DFT results

compound; case; functional; remark; result
Cl-covered Ge(110); neutral P atom on Ge's site, 1.36 nm² cell; HSE06-D3(BJ)//r2SCAN+rVV10; "r2SCAN+rVV10 missed its lab check; includes the strain of a crowded layer; its electronic state is in doubt"; "E_seg(6→surface), negative = favourable -0.30 eV; segregation energy from the sixth atomic layer to the second atomic layer, negative if favourable -0.14 eV; ΔE_seg(L6→L3), negative for favourable segregation -0.01 eV; segregation energy to the 4th atomic layer from the 6th (negative = energetically favored) -0.01 eV; segregation energy from the sixth atomic layer to the top atomic layer, with that site's Cl gone to the gas as ½ Cl2 (negative if favourable) -0.29 eV"
Cl-covered Si(110); neutral Sn atom on Si's site, 1.25 nm² cell; rev-vdW-DF2//r2SCAN+rVV10; "r2SCAN+rVV10 missed its lab check; includes the strain of a crowded layer"; "E_seg(6→surface), negative = favourable 0.13 eV; segregation energy from the sixth atomic layer to the second atomic layer, negative if favourable -0.08 eV; ΔE_seg(L6→L3), negative for favourable segregation -0.06 eV; segregation energy to the 4th atomic layer from the 6th (negative = energetically favored) -0.04 eV"
Cl-passivated Ge(110); neutral Si atom on Ge's site, 1.36 nm² supercell; r2SCAN+rVV10; "this method missed its lab check; includes the strain of a crowded layer"; "E_seg(6→surface), negative = favourable -0.44 eV; segregation energy from the sixth atomic layer to the second atomic layer, negative if favourable -0.09 eV; ΔE_seg(L6→L3), negative for favourable segregation -0.01 eV; segregation energy to the 4th atomic layer from the 6th (negative = energetically favored) 0.00 eV"
H-passivated Ge(110); neutral Sn atom on Ge's site, 1.36 nm² supercell; rev-vdW-DF2//r2SCAN+rVV10; r2SCAN+rVV10 missed its lab check; "E_seg(6→surface), negative = favourable 0.01 eV; segregation energy from the sixth atomic layer to the second atomic layer, negative if favourable -0.06 eV; ΔE_seg(L6→L3), negative for favourable segregation -0.01 eV; segregation energy to the 4th atomic layer from the 6th (negative = energetically favored) -0.01 eV"